triclinic BiPbF7 (P-1) / rVV10 (remark: without LO-TO splitting) / top zone-centre optical mode 500 cm⁻¹
trigonal HfSiC2 (P3m1) / PET-OMat-S (machine-learned potential) / volume per atom 13.3 Å³/atom
orthorhombic titanium monosilicide (Cmmm) / SG4 / volume per atom 14.1 Å³/atom
rhombohedral Mg4STe3 (R3m) / B3LYP / theoretical bandgap energy 3.08 eV
tetragonal Ta3Au2 (I4/mmm) / SCAN (remark: doubtful: it includes the strain energy of another functional's geometry) / formation energy from the elements -0.24 eV atom⁻¹
monoclinic Ba2Sb2O7 (C2/m) / MACE-MPA-0 (machine-learned potential) (remark: without LO-TO splitting) / top zone-centre optical mode 739 cm⁻¹
Zr8Cu4Zn3Hg (Immm) / DFT-PBEsol / density of states within about 0.4 eV of the Fermi energy 0.920 states/eV per atom
cubic BaSrTaNbO6 (F-43m) / DFT-PBEsol / volume per atom 13.3 Å³/atom
orthorhombic Zn3SSeTe (Imm2), -1.5% [010] uniaxial strain / PET-MAD-S 1.6 (machine-learned potential) / volume per atom 23.3 Å³/atom
Mo4AuGeC2 (P-6m2), -0.8% uniaxial strain along [11-20] / DFT-PBEsol / density of states within about 0.2 eV of the Fermi energy 0.576 states/eV per atom / energy difference ΔE with respect to the unstrained lattice 0.667 meV per atom / uniaxial stress σ (positive in tension) -1.998 GPa
monoclinic AgCu2AsSO3 (Cm) / DFT-HSE06 (remark: doubtful: it includes the strain energy of another functional's geometry) / formation energy from the elements -0.62 eV atom⁻¹
B20 PtAl (P2_13), +1.5% strain along the [110] axis, no transverse cell relaxation / MEAM (force field) / energy difference ΔE with respect to the unstrained lattice 2.956 meV per atom / uniaxial stress σ (positive in tension) 4.176 GPa